DFT results

Within transition-state theory on r2SCAN+rVV10, an individual Cu atom on the (111) surface of Ir (remark: this method missed its lab check on barriers) is found to have a per-path rate constant for hopping in the lowest-barrier direction at 25 °C of 3.7e+09 s⁻¹, a per-path rate constant for hopping in the lowest-barrier direction at 100 °C of 1.3e+10 s⁻¹ and a per-path rate constant for hopping in the lowest-barrier direction at 250 °C of 5.8e+10 s⁻¹.
Within DFT (PBEsol), In_i migration in alpha-alumina (space group No. 167) (path: the lowest for long-range travel, charge +3) (remark: not checked against measurements) is found to have a lowest principal component of the activation elastic dipole tensor, transition state minus the orientation average of the ground state (positive if the crystal expands) of -10.6 eV, a middle eigenvalue of ΔP = P_saddle − ⟨P_ground state⟩, with ⟨ ⟩ the average over orientations (positive for lattice expansion) of 0.7 eV and a max. principal value of the migration dipole tensor, transition state minus orientational average of the ground state (> 0 for expansion) of 37.2 eV.